Calculated properties

r2SCAN+U predicts that BaNi₃O₆ [Cmcm] has a largest atomic magnetic moment of 1.66 Bohr magnetons, a magnetisation μ0M of 0.00 T and an energy of the lowest non-ferromagnetic order relative to the ferromagnetic state of -4 meV per magnetic atom.
PET-MAD, harmonic (on a structure that the potential relaxed and DFT didn't) predicts that Hf₉Ge₅Te₇ [P3m1] has a minimum optical mode frequency at Γ from a machine-learning force field (MLFF, imaginary modes negative) of 7 cm⁻¹, an ω_max(Γ) (MLIP, no LO-TO splitting) of 234 cm⁻¹, a minimum phonon frequency over cell-doubling q-points with a machine-learned interatomic potential (negative values denote imaginary frequencies) of 4 cm⁻¹, a MLIP minimum phonon frequency ω_min (negative if imaginary, otherwise 0) of 0 cm⁻¹, a highest phonon frequency from a machine-learned interatomic potential of 239 cm⁻¹ and a mean phonon frequency ⟨ω⟩ (MLIP) of 129 cm⁻¹.
r2SCAN predicts that Th₂Co₉Ni₈ [C2/m] has a mean atomic volume of 13 A^3/atom.
HSE06 gives Hg₃AsS₄Br [P6₃mc] a calculated minimum vertical gap between the valence and conduction bands of 2.57 eV.
r2SCAN predicts that Ce₃Ni₁₃B₂ [P6/mmm] has a formation energy of -0.4 eV/atom.
r2SCAN+rVV10 predicts that Cu2GeTe3 [Imm2] has a formation energy of -0.1 eV/atom. In the lab, Cu2GeTe3 (phase not stated) shows a formation enthalpy of -92 kJ/mol (298 K, EMF).
r2SCAN+U predicts that LiNi₃O₃F [P4/mmm] has a ρ of 5.75 g/cc.
r2SCAN with independent particles and HSE06's gap, where absorption reaches 1 per μm predicts that elemental silicon (Si) [P6₁22] (gap: HSE06, wavelength: 589, thickness: 500) (remark: by direct transitions alone, 0.68 eV above the indirect gap) has a photon energy at α = 1 × 10⁴ cm⁻¹ of 2.76 eV.
r2SCAN predicts that CeFe₃Al₂ [Cmmm] has a formation energy of -0.2 eV/atom.
r2SCAN predicts that potassium cyanide (KCN) [P6₃mc] has a formation energy of -0.3 eV/atom. Experiment gives KCN (Fm-3m) a formation enthalpy of -113 kJ/mol (298 K).
r2SCAN+rVV10 gives SrSn₂As₂ [R3̄m] a bulk modulus K of 48 GPa.
r2SCAN gives MnTcF₆ [P4₂nm] an energy of the lowest non-ferromagnetic order relative to the ferromagnetic state of -30 meV per magnetic atom.
r2SCAN+D4 gives SbHCl₂ [Pnma] a ρ of 3.23 g/cc and an E_hull (compound itself excluded from the hull) of 95 meV/atom.
r2SCAN predicts that NaGdCl₄ [P1̄] has a magnetic moment per atom of 1.2 μ_B/atom.
r2SCAN+rVV10 predicts that CuMn₄AsTe₃ [P222₁] has a magnetic moment per atom of 0.0 μ_B/atom.
r2SCAN gives SrZnAsF [P4/nmm] a shear modulus G of 34.4 GPa and a Young's modulus of 87 GPa.